Computed values

GGA-PBEsol gives SrAl4 (space group I4/mmm) an electron-phonon resistivity at 300 K of 20.8 micro-ohm cm.